DFT results

Zr8NiCu3 (P4/mmm) by r2SCAN -> calculated band gap Eg 0.00 eV